Calculated properties

Compound  Space group  Method  Remark  Result  measured
triclinic Na2Cu7O2(SeO3)4Cl4  P-1  DFT-HSE06  -  calculated band gap 3.20 eV  -
Sc4Ag3Au  P4/mmm  DFT-r2SCAN  -  states at the Fermi level 0.66 per eV per atom  -
monoclinic Ac2O(CN2)2  C2/c  DFT-r2SCAN  -  field gradient Vzz (Ac) -28.4 ×10²¹ V/m²; field gradient's asymmetry (Ac) 0.64; field gradient Vzz (C) -4.06 ×10²¹ V/m²; field gradient's asymmetry (C) 0.06; field gradient Vzz (O) -0.68 ×10²¹ V/m²; field gradient's asymmetry (O) 0.68  -
orthorhombic K2AgCl2F2  Cmce  DFT-r2SCAN  -  magnetic moment 0.00 μB per atom  -
Sr2Ca2Ni3C5  C2/m  DFT-r2SCAN  -  nearest neighbours (C–C) 1.29 Å; nearest neighbours (Ni–C) 1.81 Å; nearest neighbours (Ca–C) 2.60 Å; nearest neighbours (Sr–C) 2.70 Å  -
trigonal GaSiPS  P3m1  r2SCAN+rVV10  -  field gradient Vzz (P) -5.60 ×10²¹ V/m²; field gradient's asymmetry (P) 0.00; field gradient Vzz (S) -5.54 ×10²¹ V/m²; field gradient's asymmetry (S) 0.00; quadrupole coupling size (S) 9.30 MHz; highest NQR line (S) 4.65 MHz  -
monoclinic KTlSnSe2  C2/m  r2SCAN with spin–orbit coupling  -  valence spin splitting 0.00 meV; valence spin splitting coefficient α 0.00 eV Å; conduction spin splitting 0.00 meV; conduction spin splitting coefficient α 0.00 eV Å  -
tetragonal NbCoAl5  P4/mmm  DFT-r2SCAN  -  interband ε2 (0.5 eV) 40; interband ε2 (0.75 eV) 15; interband ε2 (1 eV) 13; interband ε2 (1.25 eV) 15; interband ε2 (1.5 eV) 14; interband ε2 (2 eV) 17  -
triclinic C30H24CuN6O10S2  P-1  r2SCAN+rVV10  -  magnetic moment 0.01 μB per atom  -
triclinic C10H13NO2S  P-1  r2SCAN+rVV10  -  electrons per atom (filled shells, C 2p) 3.0; band centre from the valence band top (filled shells, C 2p) -4.09 eV; electrons per atom (filled shells, H 1s) 0.7; band centre from the valence band top (filled shells, H 1s) -5.15 eV; electrons per atom (filled shells, O 2p) 4.8; band centre from the valence band top (filled shells, O 2p) -3.21 eV  -
hexagonal Er2Co12P7  P-6  DFT-r2SCAN  -  formation energy -0.74 eV per atom  -
triclinic CmBr2Cl6  P-1  r2SCAN+rVV10  -  formation energy with spin-orbit coupling -1.100 eV/atom; states at Fermi level with spin-orbit coupling 0.68 per eV per atom  -
orthorhombic Ca2MgWN4  Pmn2_1  DFT-r2SCAN  -  gap slope with pressure 26.5 meV/GPa; calculated gap slope with log volume -2.57 eV; hydrostatic bulk modulus 96.7 GPa  -
KMgCl3  Pm-3m  DFT-r2SCAN  -  shear modulus 21.4 GPa; Young's modulus 53.5 GPa; Poisson ratio 0.25; density 2.30 g/cm³; hydrostatic bulk modulus 35.9 GPa; universal anisotropy index 0.01  KMgCl3 (phase not stated): density 2.2 g/cm³
tetragonal VIr5Al4  P4/mmm  DFT-r2SCAN  -  largest spin moment within a sphere 1.01 μB  -
tetragonal La8Sn5As  I-4  DFT-r2SCAN  metallic, and in good metals electrons carry most of the heat  bulk over shear modulus 1.87; longitudinal sound speed 3.65 km/s; transverse sound speed 2.04 km/s; mean sound speed 2.27 km/s; Debye temperature 211 K; minimum lattice thermal conductivity 0.42 W/(m K)  -